Calculated properties

[r2SCAN] Nb (Im-3m), Be migration by the interstitial mechanism: Bader charge of Be (at the transition state) = 0.07 e, magnetic moment of Be (at the transition state) = 0 μB, relaxation volume (at the transition state) = 13.7 Å³, shortest Be-Nb distance (at the transition state) = 2.18 Å